Relaxed structures from a DFT study of the reaction O-InMe2* + MeNH2 → O-InMe(NHMe)* + CH4 (co-reactant's ligand exchange; following O-H* + InMe3 → O-InMe2* + CH4; the grafted In is bonded to one O and one OH of the surface) on α-cristobalite SiO2(101) with 4.9 single silanols per nm²

They can include metastable forms, forms that only their symmetry keeps from distorting, and reference structures, such as a clean host or a free molecule. Many lattices were held, and may come from another functional. Learned potentials proposed many of the starting structures, and made any amorphous part.

A slab (3 C, 26 H, 1 In, 1 N, 64 O and 32 Si atoms), relaxed in r2SCAN+rVV10 with the first 40 atoms held:
127
Lattice="12.8567 0 0 -2.0524 12.6918 0 0 0 27.5" pbc="T T F"
H 7.08 2.814 6
H 3.353 5.987 6
H -0.375 9.16 6
H 8.755 12.333 6
H 1.73 0.184 6.474
H 10.859 3.357 6.474
H 7.132 6.53 6.474
H 3.405 9.703 6.474
O 5.86 1.102 7.332
O 2.133 4.275 7.332
O 11.262 7.448 7.332
O 7.535 10.621 7.332
Si 6.589 2.542 7.355
Si 2.862 5.715 7.355
Si -0.866 8.888 7.355
Si 8.264 12.061 7.355
Si 2.254 0.294 7.843
O 9.266 0.518 7.774
Si 11.383 3.467 7.843
O 5.539 3.691 7.774
Si 7.656 6.64 7.843
O 1.812 6.864 7.774
Si 3.929 9.813 7.843
O 10.942 10.037 7.774
O 0 2.816 7.898
O 9.129 5.989 7.898
O 5.402 9.162 7.898
O 1.675 12.335 7.898
Si 5.232 0.017 8.345
O 2.383 1.84 8.29
Si 1.505 3.19 8.345
O 11.512 5.013 8.29
Si 10.634 6.363 8.345
O 7.785 8.186 8.29
Si 6.907 9.536 8.345
O 4.058 11.358 8.29
O 7.806 2.577 8.414
O 4.078 5.75 8.414
O 0.351 8.923 8.414
O 9.48 12.096 8.414
Si 10.775 11.238 8.849
Si 9.106 1.719 8.856
O 10.408 2.677 8.867
Si 5.376 4.891 8.859
O 6.682 5.845 8.867
Si 1.652 8.071 8.863
O 2.96 9.016 8.863
O -0.776 12.191 8.867
O 5.294 0.656 9.82
O 1.512 3.823 9.83
O 10.654 6.996 9.827
O 6.937 10.17 9.825
O 10.522 10.656 10.334
O 8.927 1.152 10.362
O 5.17 4.333 10.365
O 1.46 7.564 10.39
O 1.719 11.675 11.15
Si 4.571 0.385 11.233
O 9.164 5.336 11.229
O 5.469 8.495 11.23
O 0.014 2.185 11.256
Si 0.833 3.587 11.269
Si 9.957 6.751 11.254
Si 6.244 9.921 11.252
O 3.562 1.621 11.505
O -0.153 4.822 11.606
O 8.937 7.963 11.573
O 5.219 11.127 11.562
Si 9.351 1.361 11.913
Si 5.601 4.522 11.918
Si 1.886 7.805 11.941
Si 11.024 10.859 11.858
O -0.362 10.249 12.043
O 10.822 0.771 12.217
O 7.086 3.95 12.178
O 3.355 7.192 12.215
O -1.725 12.427 12.242
O 9.448 2.928 12.298
O 5.68 6.085 12.324
O 5.704 0.391 12.395
Si 12.382 1.127 12.394
O 1.991 3.569 12.4
Si 8.637 4.319 12.386
O 11.099 6.77 12.4
Si 4.918 7.505 12.4
O 1.986 9.355 12.378
O 7.395 9.948 12.393
Si 1.149 10.757 12.386
Si 3.308 2.672 12.708
Si -0.41 5.943 12.749
Si 8.715 9.076 12.73
Si 4.981 12.226 12.732
O 8.284 0.559 12.829
O 4.563 3.69 12.847
O 9.986 10.073 12.833
O 0.826 6.978 12.853
O 1.267 11.615 13.723
O 8.885 5.04 13.834
O 5.212 8.237 13.835
O -0.17 1.775 13.864
H 3.146 0.849 13.961
H 0.775 1.8 14.09
O 2.957 1.81 14.05
H 6.131 8.194 14.142
O 8.379 8.325 14.141
H 4.966 10.49 14.129
O 4.731 11.431 14.138
H 9.799 5.002 14.154
O -0.747 5.211 14.169
H 8.67 7.407 14.224
H -0.366 4.338 14.314
H 1.461 8.676 15.324
H 3.231 8.719 15.294
H -0.455 11.506 15.321
H 5.152 1.117 15.473
In 2.234 11.251 15.607
C 2.345 9.114 15.794
C 5.105 0.414 16.307
N -0.075 11.526 16.266
H 1.992 0.927 16.393
H 6.117 0.243 16.676
H -0.457 10.719 16.75
H 2.373 8.811 16.843
C 1.584 0.08 16.946
H 0.499 0.196 17.024
H 4.505 0.859 17.103
H 2.015 0.094 17.948

A slab (3 C, 26 H, 1 In, 1 N, 64 O and 32 Si atoms), relaxed in r2SCAN+rVV10 with the first 40 atoms held:
127
Lattice="12.8567 0 0 -2.0524 12.6918 0 0 0 27.5" pbc="T T F"
H 7.08 2.814 6
H 3.353 5.987 6
H -0.375 9.16 6
H 8.755 12.333 6
H 1.73 0.184 6.474
H 10.859 3.357 6.474
H 7.132 6.53 6.474
H 3.405 9.703 6.474
O 5.86 1.102 7.332
O 2.133 4.275 7.332
O 11.262 7.448 7.332
O 7.535 10.621 7.332
Si 6.589 2.542 7.355
Si 2.862 5.715 7.355
Si -0.866 8.888 7.355
Si 8.264 12.061 7.355
Si 2.254 0.294 7.843
O 9.266 0.518 7.774
Si 11.383 3.467 7.843
O 5.539 3.691 7.774
Si 7.656 6.64 7.843
O 1.812 6.864 7.774
Si 3.929 9.813 7.843
O 10.942 10.037 7.774
O 0 2.816 7.898
O 9.129 5.989 7.898
O 5.402 9.162 7.898
O 1.675 12.335 7.898
Si 5.232 0.017 8.345
O 2.383 1.84 8.29
Si 1.505 3.19 8.345
O 11.512 5.013 8.29
Si 10.634 6.363 8.345
O 7.785 8.186 8.29
Si 6.907 9.536 8.345
O 4.058 11.358 8.29
O 7.806 2.577 8.414
O 4.078 5.75 8.414
O 0.351 8.923 8.414
O 9.48 12.096 8.414
Si 10.777 11.237 8.849
Si 9.113 1.722 8.853
O 10.407 2.683 8.866
Si 5.376 4.891 8.86
O 6.68 5.849 8.865
Si 1.651 8.063 8.851
O 2.953 9.021 8.866
O -0.774 12.187 8.868
O 5.226 0.641 9.839
O 1.52 3.859 9.804
O 10.66 7.016 9.82
O 6.922 10.176 9.829
O 1.465 7.465 10.341
O 10.526 10.645 10.33
O 8.981 1.15 10.366
O 5.186 4.328 10.363
O 9.163 5.365 11.205
Si 9.967 6.772 11.248
O 5.431 8.535 11.245
Si 4.518 0.469 11.285
O 0.112 2.188 11.254
Si 0.875 3.623 11.259
Si 6.242 9.934 11.262
O 1.688 11.742 11.307
O 3.563 1.712 11.613
O -0.183 4.817 11.562
O 8.944 7.982 11.573
O 5.233 11.157 11.6
Si 9.452 1.398 11.9
Si 5.628 4.537 11.91
Si 1.911 7.712 11.877
Si 11.043 10.85 11.851
O -0.358 10.188 12.021
O 7.115 3.946 12.159
O 3.378 7.103 12.178
O 2.044 9.283 12.207
O -1.669 12.412 12.211
O 10.917 0.833 12.252
O 9.497 2.966 12.271
O 5.765 6.115 12.267
O 5.725 0.467 12.398
Si 12.503 1.144 12.414
O 2.038 3.72 12.359
Si 8.657 4.342 12.362
O 11.106 6.775 12.398
Si 4.925 7.483 12.383
O 7.386 9.953 12.409
Si 1.159 10.635 12.383
Si -0.408 5.923 12.722
Si 8.723 9.09 12.734
Si 5.021 12.341 12.669
O 8.366 0.591 12.813
Si 3.291 2.779 12.847
O 0.843 6.945 12.826
O 9.985 10.092 12.828
O 4.603 3.77 12.88
O 8.915 5.053 13.815
O 5.179 8.186 13.845
O 0.021 1.776 13.863
O 1.293 11.193 13.868
H 0.99 1.841 14.054
H 9.837 5.021 14.115
O -0.744 5.185 14.14
H 6.099 8.13 14.148
O 8.383 8.338 14.144
O 2.901 2.085 14.202
H 8.712 7.434 14.237
O 4.706 11.611 14.151
H -0.31 4.337 14.302
H 5.192 10.784 14.296
H 6.308 2.298 14.605
H 8.052 2.576 14.805
H 3.507 1.176 15.127
C 7.134 2.301 15.319
In 2.686 11.347 15.292
H 7.262 1.309 15.758
N 3.744 0.473 15.968
H 3.834 9.031 16.005
H 6.931 3.032 16.102
H 2.81 0.108 16.162
C 3.553 9.9 16.601
H 5.17 1.681 16.927
C 4.205 1.229 17.148
H 4.437 10.321 17.081
H 3.5 2.029 17.385
H 2.835 9.603 17.365
H 4.313 0.58 18.02

A slab (3 C, 26 H, 1 In, 1 N, 64 O and 32 Si atoms), relaxed in r2SCAN+rVV10 with the first 40 atoms held:
127
Lattice="12.8567 0 0 -2.0524 12.6918 0 0 0 27.5" pbc="T T F"
H 7.08 2.814 6
H 3.353 5.987 6
H -0.375 9.16 6
H 8.755 12.333 6
H 1.73 0.184 6.474
H 10.859 3.357 6.474
H 7.132 6.53 6.474
H 3.405 9.703 6.474
O 5.86 1.102 7.332
O 2.133 4.275 7.332
O 11.262 7.448 7.332
O 7.535 10.621 7.332
Si 6.589 2.542 7.355
Si 2.862 5.715 7.355
Si -0.866 8.888 7.355
Si 8.264 12.061 7.355
Si 2.254 0.294 7.843
O 9.266 0.518 7.774
Si 11.383 3.467 7.843
O 5.539 3.691 7.774
Si 7.656 6.64 7.843
O 1.812 6.864 7.774
Si 3.929 9.813 7.843
O 10.942 10.037 7.774
O 0 2.816 7.898
O 9.129 5.989 7.898
O 5.402 9.162 7.898
O 1.675 12.335 7.898
Si 5.232 0.017 8.345
O 2.383 1.84 8.29
Si 1.505 3.19 8.345
O 11.512 5.013 8.29
Si 10.634 6.363 8.345
O 7.785 8.186 8.29
Si 6.907 9.536 8.345
O 4.058 11.358 8.29
O 7.806 2.577 8.414
O 4.078 5.75 8.414
O 0.351 8.923 8.414
O 9.48 12.096 8.414
Si 9.11 1.721 8.852
O 10.409 2.679 8.868
Si 5.378 4.893 8.854
O 6.681 5.849 8.867
Si 1.65 8.064 8.854
O 2.954 9.02 8.867
Si 10.777 11.236 8.853
O -0.775 12.19 8.868
O 5.223 0.638 9.841
O 1.527 3.845 9.814
O 10.666 7.016 9.819
O 6.928 10.183 9.825
O 1.465 7.465 10.343
O 10.538 10.654 10.339
O 8.95 1.152 10.36
O 5.192 4.321 10.355
O 0.125 2.15 11.244
O 9.207 5.337 11.203
O 5.454 8.519 11.222
Si 4.548 0.421 11.296
Si 0.876 3.589 11.262
Si 9.988 6.757 11.251
Si 6.256 9.925 11.26
O 1.723 11.697 11.309
O -0.177 4.774 11.589
O 8.956 7.954 11.588
O 5.24 11.134 11.617
O 3.572 1.651 11.656
Si 9.438 1.374 11.891
Si 5.667 4.536 11.89
Si 1.929 7.692 11.88
Si 11.062 10.833 11.862
O -0.338 10.178 12.025
O 7.145 3.933 12.136
O 3.403 7.08 12.147
O 10.906 0.781 12.18
O 2.053 9.253 12.241
O -1.659 12.396 12.248
O 9.519 2.937 12.281
O 5.796 6.108 12.254
O 5.753 0.453 12.399
Si 12.475 1.11 12.39
O 2.039 3.66 12.373
Si 8.689 4.32 12.36
O 11.138 6.769 12.39
Si 4.947 7.474 12.362
O 7.407 9.939 12.398
Si 1.18 10.617 12.415
Si -0.393 5.902 12.732
Si 8.735 9.072 12.74
Si 5.034 12.306 12.704
O 8.377 0.567 12.821
Si 3.337 2.783 12.81
O 0.878 6.897 12.826
O 10.004 10.067 12.833
O 4.634 3.764 12.857
O -0.098 1.779 13.849
O 8.933 5.043 13.807
O 5.196 8.174 13.821
O 1.31 11.2 13.88
H 0.841 1.811 14.11
H 9.849 5.012 14.124
H 6.111 8.121 14.138
O 2.943 2.163 14.231
O -0.748 5.181 14.154
O 8.383 8.331 14.152
O 4.722 11.586 14.175
H -0.355 4.314 14.312
H 8.707 7.427 14.255
H 5.148 10.724 14.299
H 6.54 2.316 14.576
H 3.508 1.532 14.83
H 8.26 2.625 14.908
C 7.318 2.295 15.341
In 2.659 11.358 15.391
H 7.44 1.279 15.719
H 3.724 8.898 15.7
N 3.951 0.529 15.981
H 2.963 0.319 16.125
H 7.041 2.965 16.155
C 3.522 9.694 16.418
H 4.455 10 16.896
H 5.537 1.325 17.117
C 4.456 1.202 17.187
H 2.835 9.332 17.182
H 4.021 2.204 17.274
H 4.24 0.66 18.116

A slab (3 C, 26 H, 1 In, 1 N, 64 O and 32 Si atoms), relaxed in r2SCAN+rVV10 with the first 40 atoms held:
127
Lattice="12.8567 0 0 -2.0524 12.6918 0 0 0 27.5" pbc="T T F"
H 7.08 2.814 6
H 3.353 5.987 6
H -0.375 9.16 6
H 8.755 12.333 6
H 1.73 0.184 6.474
H 10.859 3.357 6.474
H 7.132 6.53 6.474
H 3.405 9.703 6.474
O 5.86 1.102 7.332
O 2.133 4.275 7.332
O 11.262 7.448 7.332
O 7.535 10.621 7.332
Si 6.589 2.542 7.355
Si 2.862 5.715 7.355
Si -0.866 8.888 7.355
Si 8.264 12.061 7.355
Si 2.254 0.294 7.843
O 9.266 0.518 7.774
Si 11.383 3.467 7.843
O 5.539 3.691 7.774
Si 7.656 6.64 7.843
O 1.812 6.864 7.774
Si 3.929 9.813 7.843
O 10.942 10.037 7.774
O 0 2.816 7.898
O 9.129 5.989 7.898
O 5.402 9.162 7.898
O 1.675 12.335 7.898
Si 5.232 0.017 8.345
O 2.383 1.84 8.29
Si 1.505 3.19 8.345
O 11.512 5.013 8.29
Si 10.634 6.363 8.345
O 7.785 8.186 8.29
Si 6.907 9.536 8.345
O 4.058 11.358 8.29
O 7.806 2.577 8.414
O 4.078 5.75 8.414
O 0.351 8.923 8.414
O 9.48 12.096 8.414
Si 10.78 11.242 8.845
Si 9.104 1.717 8.857
O 10.407 2.674 8.865
Si 5.375 4.891 8.858
O 6.681 5.845 8.867
Si 1.649 8.068 8.855
O 2.958 9.015 8.867
O -0.773 12.193 8.868
O 5.287 0.669 9.811
O 1.552 3.829 9.825
O 10.642 6.99 9.835
O 6.938 10.151 9.836
O 10.567 10.672 10.341
O 8.919 1.135 10.355
O 5.162 4.329 10.359
O 1.424 7.533 10.365
Si 4.62 0.389 11.246
O 0.073 2.164 11.211
O 1.826 11.643 11.207
Si 0.887 3.564 11.264
O 9.204 5.337 11.287
Si 9.99 6.752 11.29
O 5.497 8.509 11.313
Si 6.295 9.92 11.294
O 3.568 1.578 11.548
O -0.116 4.786 11.599
O 8.992 7.97 11.646
O 5.285 11.137 11.615
Si -1.743 10.887 11.846
Si 9.402 1.34 11.89
Si 5.636 4.499 11.902
Si 1.929 7.727 11.892
O -0.28 10.249 12.04
O 10.883 0.735 12.117
O 7.117 3.892 12.096
O 3.391 7.075 12.066
O -1.631 12.448 12.248
O 9.507 2.907 12.263
O 5.732 6.054 12.332
O 5.783 0.445 12.367
Si 12.425 1.125 12.355
O 2.029 3.543 12.408
Si 8.653 4.274 12.39
O 11.173 6.762 12.4
Si 4.927 7.449 12.407
O 2.05 9.266 12.362
O 7.47 9.941 12.409
Si 1.251 10.693 12.404
Si 3.349 2.656 12.738
Si -0.364 5.894 12.745
O 4.606 3.672 12.841
Si 8.809 9.115 12.784
O 10.097 10.103 12.841
Si 5.036 12.262 12.76
O 8.377 0.542 12.856
O 0.879 6.935 12.86
O -0.208 1.818 13.816
O 1.414 11.442 13.8
O 8.795 4.912 13.877
O 5.154 8.038 13.904
H 3.25 0.891 14.085
O 3.038 1.842 14.114
H 4.996 8.976 14.073
H 0.687 1.734 14.178
H 9.692 5.03 14.213
O -0.672 5.18 14.176
O 4.744 11.518 14.18
H -0.39 4.262 14.283
H -0.037 8.363 14.277
O 8.737 8.487 14.276
H -1.369 9.294 14.306
H 3.799 11.482 14.389
H 8.011 7.881 14.464
N -0.602 8.954 14.886
H -1.554 12.173 15.407
H 11.104 7.308 15.626
H 2.729 8.929 15.622
In 0.696 10.709 15.688
C -1.153 8.142 15.994
C -0.815 12.141 16.213
H 1.68 0.441 16.323
C 2.409 9.622 16.406
H -0.331 7.752 16.596
H 11.073 8.776 16.619
H 3.234 10.303 16.626
H -1.325 11.887 17.143
H 2.193 9.05 17.309

A slab (3 C, 26 H, 1 In, 1 N, 64 O and 32 Si atoms), relaxed in r2SCAN+rVV10 with the first 40 atoms held:
127
Lattice="12.8567 0 0 -2.0524 12.6918 0 0 0 27.5" pbc="T T F"
H 7.08 2.814 6
H 3.353 5.987 6
H -0.375 9.16 6
H 8.755 12.333 6
H 1.73 0.184 6.474
H 10.859 3.357 6.474
H 7.132 6.53 6.474
H 3.405 9.703 6.474
O 5.86 1.102 7.332
O 2.133 4.275 7.332
O 11.262 7.448 7.332
O 7.535 10.621 7.332
Si 6.589 2.542 7.355
Si 2.862 5.715 7.355
Si -0.866 8.888 7.355
Si 8.264 12.061 7.355
Si 2.254 0.294 7.843
O 9.266 0.518 7.774
Si 11.383 3.467 7.843
O 5.539 3.691 7.774
Si 7.656 6.64 7.843
O 1.812 6.864 7.774
Si 3.929 9.813 7.843
O 10.942 10.037 7.774
O 0 2.816 7.898
O 9.129 5.989 7.898
O 5.402 9.162 7.898
O 1.675 12.335 7.898
Si 5.232 0.017 8.345
O 2.383 1.84 8.29
Si 1.505 3.19 8.345
O 11.512 5.013 8.29
Si 10.634 6.363 8.345
O 7.785 8.186 8.29
Si 6.907 9.536 8.345
O 4.058 11.358 8.29
O 7.806 2.577 8.414
O 4.078 5.75 8.414
O 0.351 8.923 8.414
O 9.48 12.096 8.414
Si 9.108 1.722 8.847
Si 10.774 11.237 8.849
O 10.408 2.679 8.865
Si 5.376 4.888 8.855
O 6.678 5.847 8.867
Si 1.651 8.07 8.86
O 2.96 9.016 8.865
O -0.775 12.187 8.868
O 5.297 0.64 9.829
O 1.539 3.832 9.825
O 10.662 7.007 9.824
O 6.906 10.158 9.837
O 8.942 1.147 10.347
O 5.18 4.285 10.343
O 10.498 10.665 10.332
O 1.46 7.543 10.38
O 0.1 2.139 11.222
O 9.163 5.358 11.209
O 1.787 11.621 11.182
Si 4.599 0.352 11.253
Si 0.883 3.559 11.268
Si 9.98 6.755 11.257
O 5.484 8.515 11.319
Si 6.263 9.936 11.298
O 3.569 1.565 11.541
O -0.14 4.761 11.614
O 8.973 7.968 11.604
O 5.263 11.154 11.65
Si 11.055 10.841 11.841
Si 9.428 1.392 11.87
Si 5.64 4.476 11.885
Si 1.899 7.745 11.929
O -0.338 10.193 11.934
O 7.13 3.902 12.132
O 10.886 0.766 12.154
O 9.543 2.961 12.231
O 5.722 6.046 12.249
O 3.373 7.133 12.188
O -1.664 12.401 12.247
O 5.733 0.385 12.416
Si 12.447 1.104 12.369
O 2.041 3.55 12.398
Si 8.67 4.314 12.354
O 11.132 6.735 12.394
Si 4.935 7.444 12.412
O 1.986 9.285 12.411
O 7.445 9.969 12.408
Si 1.15 10.696 12.375
Si 3.348 2.644 12.729
O 8.36 0.638 12.82
O 4.615 3.654 12.832
Si -0.394 5.886 12.753
O 0.859 6.902 12.85
Si 8.756 9.088 12.754
O 10.037 10.069 12.845
Si 5.053 12.312 12.766
O 1.203 11.512 13.738
O -0.151 1.786 13.83
O 8.898 5.004 13.817
O 5.167 8.032 13.915
H 3.215 0.877 14.076
H 0.772 1.759 14.129
O 3.015 1.834 14.102
H 9.807 4.965 14.149
O -0.735 5.155 14.172
H 6.092 8.127 14.184
O 8.4 8.366 14.175
H -0.4 4.257 14.288
H 8.764 7.485 14.321
H -0.574 8.76 14.342
O 4.892 11.669 14.262
H 5.719 11.564 14.741
H 2.954 8.82 14.824
H 3.545 10.32 14.924
C -0.506 9.013 15.402
N 2.985 9.632 15.436
In 0.91 10.619 15.651
H -1.498 9.307 15.752
H -0.188 8.125 15.955
H 4.683 8.886 16.494
C 3.681 9.279 16.684
H 2.337 12.671 16.682
H 2.672 0.339 16.903
C 1.375 12.246 16.982
H 3.108 8.523 17.224
H 3.756 10.167 17.315
H 1.435 11.932 18.026

A slab (3 C, 26 H, 1 In, 1 N, 64 O and 32 Si atoms), relaxed in r2SCAN+rVV10 with the first 40 atoms held:
127
Lattice="12.8567 0 0 -2.0524 12.6918 0 0 0 27.5" pbc="T T F"
H 7.08 2.814 6
H 3.353 5.987 6
H -0.375 9.16 6
H 8.755 12.333 6
H 1.73 0.184 6.474
H 10.859 3.357 6.474
H 7.132 6.53 6.474
H 3.405 9.703 6.474
O 5.86 1.102 7.332
O 2.133 4.275 7.332
O 11.262 7.448 7.332
O 7.535 10.621 7.332
Si 6.589 2.542 7.355
Si 2.862 5.715 7.355
Si -0.866 8.888 7.355
Si 8.264 12.061 7.355
Si 2.254 0.294 7.843
O 9.266 0.518 7.774
Si 11.383 3.467 7.843
O 5.539 3.691 7.774
Si 7.656 6.64 7.843
O 1.812 6.864 7.774
Si 3.929 9.813 7.843
O 10.942 10.037 7.774
O 0 2.816 7.898
O 9.129 5.989 7.898
O 5.402 9.162 7.898
O 1.675 12.335 7.898
Si 5.232 0.017 8.345
O 2.383 1.84 8.29
Si 1.505 3.19 8.345
O 11.512 5.013 8.29
Si 10.634 6.363 8.345
O 7.785 8.186 8.29
Si 6.907 9.536 8.345
O 4.058 11.358 8.29
O 7.806 2.577 8.414
O 4.078 5.75 8.414
O 0.351 8.923 8.414
O 9.48 12.096 8.414
Si 9.105 1.72 8.85
O 10.409 2.674 8.866
Si 5.377 4.892 8.859
O 6.682 5.845 8.867
Si 1.651 8.07 8.865
O 2.961 9.014 8.864
Si 10.773 11.237 8.851
O -0.775 12.187 8.868
O 5.311 0.639 9.827
O 1.531 3.804 9.839
O 10.663 6.997 9.826
O 6.936 10.167 9.826
O 8.904 1.151 10.349
O 10.492 10.668 10.335
O 5.174 4.338 10.368
O 1.454 7.563 10.39
Si 4.598 0.347 11.241
O 0.052 2.137 11.245
O 9.188 5.317 11.214
O 5.498 8.468 11.233
O 1.755 11.633 11.154
Si 0.869 3.538 11.283
Si 9.98 6.731 11.257
Si 6.266 9.896 11.261
O 3.582 1.576 11.512
O -0.121 4.766 11.629
O 8.955 7.932 11.594
O 5.232 11.092 11.591
Si 9.368 1.356 11.885
Si 5.62 4.514 11.918
Si 1.887 7.783 11.942
Si 11.024 10.835 11.854
O -0.362 10.204 11.958
O 10.833 0.734 12.132
O 7.109 3.94 12.158
O 3.365 7.176 12.185
O 9.481 2.918 12.286
O -1.711 12.395 12.274
O 5.726 0.35 12.41
Si 12.382 1.091 12.375
O 2.021 3.495 12.422
Si 8.661 4.304 12.373
O 5.689 6.071 12.352
O 11.129 6.731 12.394
Si 4.923 7.491 12.403
O 1.973 9.326 12.409
O 7.422 9.928 12.392
Si 1.127 10.723 12.366
Si 3.358 2.625 12.724
Si 8.733 9.05 12.747
Si 5.027 12.216 12.738
O 8.307 0.571 12.818
O 4.595 3.665 12.845
Si -0.388 5.898 12.758
O 10.009 10.039 12.841
O 0.848 6.933 12.856
O 1.164 11.601 13.694
O -0.261 1.774 13.845
O 8.9 5.022 13.823
O 5.175 8.241 13.837
H 3.115 0.774 13.898
O 3.131 1.745 14.082
H 0.61 1.641 14.242
H 9.811 4.987 14.151
O -0.73 5.173 14.18
H 6.091 8.222 14.154
O 8.381 8.31 14.159
H 4.873 10.511 14.169
O 4.876 11.479 14.189
H -0.394 4.276 14.303
H 8.673 7.394 14.252
H 3.528 12.257 15.343
H 1.354 8.382 15.43
H 2.955 9.128 15.381
H 4.51 0.778 15.59
In 1.082 11.065 15.754
C 1.997 9.126 15.906
H -1.468 12.001 15.863
N 2.804 12.594 15.983
H 1.695 0.572 16.434
C -0.596 12.199 16.492
H 2.159 8.827 16.943
C 5.435 0.129 17.318
H 6.254 0.853 17.296
H -0.854 11.955 17.523
H 3.765 11.877 17.709
H 4.662 0.494 17.996

A slab (3 C, 26 H, 1 In, 1 N, 64 O and 32 Si atoms), relaxed in r2SCAN+rVV10 with the first 40 atoms held:
127
Lattice="12.8567 0 0 -2.0524 12.6918 0 0 0 27.5" pbc="T T F"
H 7.08 2.814 6
H 3.353 5.987 6
H -0.375 9.16 6
H 8.755 12.333 6
H 1.73 0.184 6.474
H 10.859 3.357 6.474
H 7.132 6.53 6.474
H 3.405 9.703 6.474
O 5.86 1.102 7.332
O 2.133 4.275 7.332
O 11.262 7.448 7.332
O 7.535 10.621 7.332
Si 6.589 2.542 7.355
Si 2.862 5.715 7.355
Si -0.866 8.888 7.355
Si 8.264 12.061 7.355
Si 2.254 0.294 7.843
O 9.266 0.518 7.774
Si 11.383 3.467 7.843
O 5.539 3.691 7.774
Si 7.656 6.64 7.843
O 1.812 6.864 7.774
Si 3.929 9.813 7.843
O 10.942 10.037 7.774
O 0 2.816 7.898
O 9.129 5.989 7.898
O 5.402 9.162 7.898
O 1.675 12.335 7.898
Si 5.232 0.017 8.345
O 2.383 1.84 8.29
Si 1.505 3.19 8.345
O 11.512 5.013 8.29
Si 10.634 6.363 8.345
O 7.785 8.186 8.29
Si 6.907 9.536 8.345
O 4.058 11.358 8.29
O 7.806 2.577 8.414
O 4.078 5.75 8.414
O 0.351 8.923 8.414
O 9.48 12.096 8.414
Si 9.109 1.722 8.846
Si 10.775 11.238 8.849
O 10.408 2.68 8.865
Si 5.377 4.889 8.855
O 6.678 5.848 8.867
Si 1.652 8.07 8.861
O 2.961 9.016 8.866
O -0.774 12.188 8.868
O 5.296 0.637 9.83
O 1.539 3.834 9.824
O 10.659 7.007 9.824
O 6.902 10.159 9.838
O 8.945 1.138 10.342
O 5.183 4.285 10.343
O 10.507 10.661 10.332
O 1.456 7.55 10.382
O 0.093 2.149 11.223
O 9.151 5.372 11.219
O 1.786 11.622 11.194
Si 4.598 0.354 11.255
Si 0.88 3.566 11.267
Si 9.975 6.765 11.259
O 5.482 8.518 11.324
Si 6.259 9.94 11.299
O 3.568 1.568 11.538
O -0.14 4.771 11.611
O 8.976 7.985 11.604
O 5.257 11.157 11.652
Si 11.061 10.846 11.841
Si 9.433 1.394 11.863
Si 5.641 4.477 11.887
Si 1.899 7.748 11.93
O -0.335 10.193 11.953
O 7.13 3.902 12.14
O 10.888 0.766 12.157
O 9.548 2.965 12.209
O 3.371 7.129 12.178
O -1.656 12.408 12.233
O 5.722 6.047 12.25
O 5.734 0.393 12.415
Si 12.449 1.107 12.367
O 2.038 3.554 12.397
Si 8.671 4.313 12.356
O 11.128 6.742 12.395
Si 4.931 7.442 12.412
O 1.993 9.285 12.42
O 7.44 9.979 12.408
Si 1.154 10.695 12.389
Si 3.345 2.647 12.726
O 8.362 0.648 12.815
O 4.612 3.656 12.832
Si -0.397 5.893 12.75
Si 8.754 9.104 12.754
O 10.035 10.086 12.846
Si 5.056 12.322 12.763
O 0.858 6.907 12.851
O -0.144 1.778 13.832
O 8.907 4.979 13.827
O 1.214 11.512 13.75
O 5.153 8.028 13.917
H 3.213 0.878 14.073
H 0.782 1.754 14.124
O 3.011 1.835 14.098
H 9.822 4.952 14.145
O -0.744 5.165 14.169
H 6.077 8.131 14.189
O 8.397 8.392 14.178
H -0.378 4.283 14.308
O 4.91 11.688 14.265
H 8.815 7.544 14.367
H 5.733 11.652 14.76
H 3.012 8.855 14.892
H 3.609 10.354 14.942
H 0.038 8.229 15.003
H -1.305 9.386 14.998
N 3.051 9.685 15.479
C -0.422 9.055 15.55
In 0.983 10.682 15.698
H -0.738 8.697 16.532
H 4.765 8.97 16.535
H 4.446 0.11 16.619
C 3.764 9.366 16.727
H 2.731 0.418 16.92
C 1.462 12.351 16.971
H 3.2 8.624 17.294
H 3.845 10.27 17.333
H 1.583 12.053 18.014
